Calculated properties

Within r2SCAN, the 13 O atoms (those within 4 Å of the defect) at interstitial H (charge -1; as H on metal; nearest metals In at 1.8 Å, Ga at 2.3 Å, Ga at 2.9 Å, In at 3.0 Å and Ga at 3.2 Å) in amorphous ternary oxide containing indium and gallium in a mole ratio of 1 to 1 (remark: not checked against measurements; a learned potential made the glass; usually not the lowest form at this charge; without the cell's charged background, about 0.2 eV higher per unit of positive charge) is found to have a mean initial-state O 1s binding-energy shift (relative to the same atoms without the defect) of -0.20 eV.

The 11 O atoms (those within 4 Å of the defect) at an O vacancy (charge +2; the missing O was bonded to 3 In and 1 Zn; nearest metals In at 2.4 Å, In at 2.4 Å, In at 2.4 Å, Zn at 2.9 Å and In at 3.2 Å) in a-InGaZnO (In:Ga:Zn = 3:1:2) was studied in r2SCAN (remark: not checked against measurements; a learned potential made the glass; without the cell's charged background, about 0.2 eV higher per unit of positive charge), where its mean initial-state O 1s binding-energy shift (relative to the same atoms without the defect) equals 0.19 eV.

Within r2SCAN, the 13 O atoms (those within 4 Å of the defect) at an O vacancy holding one H (charge -1; as H on metal; the missing O was bonded to 1 In and 3 Zn; nearest metals Zn at 1.7 Å, Zn at 1.9 Å, Zn at 2.6 Å, In at 3.1 Å and Ga at 3.3 Å) in amorphous InGaZnO4 (remark: not checked against measurements; a learned potential made the glass; metals trap two of the electrons, and in HSE06 such forms are almost never as stable as charge +1; without the cell's charged background, about 0.2 eV higher per unit of positive charge) is found to have a mean initial-state O 1s binding-energy shift (relative to the same atoms without the defect) of 0.04 eV.

Within PBEsol on HSE06 geometries, the model's 3 O atoms bonded to two Zn, one Ga and one In in the amorphous In3GaZn2O8 in a stack of a-HfO2-coated a-In3GaZn2O8 (remark: atoms' shifts narrowly missed their lab check; one small model of the interface) is found to have a mean initial-state O 1s binding-energy shift (relative to the mean line inside the amorphous In3GaZn2O8) of 0.06 eV, a lowest initial-state O 1s binding-energy shift (relative to the mean line inside the amorphous In3GaZn2O8) of -0.28 eV and a highest initial-state O 1s binding-energy shift (relative to the mean line inside the amorphous In3GaZn2O8) of 0.27 eV.

The 11 non-hydroxyl O atoms (those within 4 Å of the defect) at interstitial H (charge +1; as a hydroxyl; nearest metals Zn at 2.3 Å, In at 2.6 Å, In at 2.7 Å, In at 2.9 Å and In at 2.9 Å) in a-InGaZnO (In:Ga:Zn = 2:1:1) was studied in r2SCAN (remark: not checked against measurements; a learned potential made the glass; without the cell's charged background, about 0.2 eV higher per unit of positive charge), where its mean initial-state O 1s binding-energy shift (relative to the same atoms without the defect) equals 0.08 eV.

Within r2SCAN, the 9 non-hydroxyl O atoms (those within 4 Å of the defect) at interstitial H (charge -1; as a hydroxyl; nearest metals Zn at 2.3 Å, In at 2.5 Å, In at 2.8 Å, Zn at 2.8 Å and Ga at 3.1 Å) in amorphous In-Ga-Zn oxide (In:Ga:Zn = 1:1:2) (remark: not checked against measurements; a learned potential made the glass; it may ionize in a larger cell; metals trap two of the electrons, and in HSE06 such forms are almost never as stable as charge +1; includes a lasting rearrangement of the glass; without the cell's charged background, about 0.2 eV higher per unit of positive charge) is found to have a mean initial-state O 1s binding-energy shift (relative to the same atoms without the defect) of 0.12 eV.

Within r2SCAN, the 13 O atoms (those within 4 Å of the defect) at interstitial H (charge -1; as H on metal; nearest metals Zn at 1.7 Å, Zn at 1.8 Å, In at 2.4 Å, In at 3.2 Å and Ga at 3.2 Å) in amorphous In-Ga-Zn oxide (In:Ga:Zn = 4:2:3) (remark: not checked against measurements; a learned potential made the glass; usually not the lowest form at this charge; includes a lasting rearrangement of the glass; without the cell's charged background, about 0.2 eV higher per unit of positive charge) is found to have a mean initial-state O 1s binding-energy shift (relative to the same atoms without the defect) of -0.09 eV.

The 10 non-hydroxyl O atoms (those within 4 Å of the defect) at interstitial H (charge -1; as a hydroxyl; nearest metals In at 2.6 Å, In at 2.6 Å, In at 3.2 Å, Ga at 3.3 Å and Zn at 3.7 Å) in a-InGaZnO (In:Ga:Zn = 3:1:1) was studied in r2SCAN (remark: not checked against measurements; a learned potential made the glass; metals trap two of the electrons, and in HSE06 such forms are almost never as stable as charge +1; without the cell's charged background, about 0.2 eV higher per unit of positive charge), where its mean initial-state O 1s binding-energy shift (relative to the same atoms without the defect) equals -0.17 eV.

The 12 non-hydroxyl O atoms (those within 4 Å of the defect) at interstitial H (charge +1; as a hydroxyl; nearest metals In at 2.5 Å, In at 2.7 Å, Zn at 2.7 Å, In at 2.9 Å and In at 3.1 Å) in a-InGaZnO (In:Ga:Zn = 10:1:1) was studied in r2SCAN (remark: not checked against measurements; a learned potential made the glass; without the cell's charged background, about 0.2 eV higher per unit of positive charge), where its mean initial-state O 1s binding-energy shift (relative to the same atoms without the defect) equals 0.15 eV.

The 11 non-hydroxyl O atoms (those within 4 Å of the defect) at interstitial H (charge -1; as a hydroxyl; nearest metals Zn at 2.2 Å, Zn at 2.3 Å, In at 2.5 Å, In at 2.6 Å and In at 2.6 Å) in amorphous ternary oxide containing indium and zinc in a mole ratio of 1 to 3 was studied in r2SCAN (remark: not checked against measurements; a learned potential made the glass; it may ionize in a larger cell; metals trap two of the electrons, and in HSE06 such forms are almost never as stable as charge +1; includes a lasting rearrangement of the glass; without the cell's charged background, about 0.2 eV higher per unit of positive charge), where its mean initial-state O 1s binding-energy shift (relative to the same atoms without the defect) equals -0.22 eV.

Within r2SCAN, the 14 O atoms (those within 4 Å of the defect) at an O vacancy (charge 0; the missing O was bonded to 2 Ga; nearest metals Ga at 1.3 Å, Ga at 1.6 Å, Ga at 3.0 Å, Ga at 3.5 Å and Ga at 3.7 Å) in Ga2O3 with an amorphous structure (remark: not checked against measurements; a learned potential made the glass; includes a lasting rearrangement of the glass) is found to have a mean initial-state O 1s binding-energy shift (relative to the same atoms without the defect) of -0.14 eV.

Within r2SCAN, the 14 O atoms (those within 4 Å of the defect) at an O vacancy holding two H (charge 0; as two H on metals; the missing O was bonded to 1 In and 3 Zn; nearest metals Zn at 1.9 Å, Zn at 2.1 Å, Zn at 2.3 Å, In at 2.6 Å and Zn at 3.1 Å) in a-InGaZnO (In:Ga:Zn = 1:1:4) (remark: not checked against measurements; a learned potential made the glass) is found to have a mean initial-state O 1s binding-energy shift (relative to the same atoms without the defect) of 0.09 eV.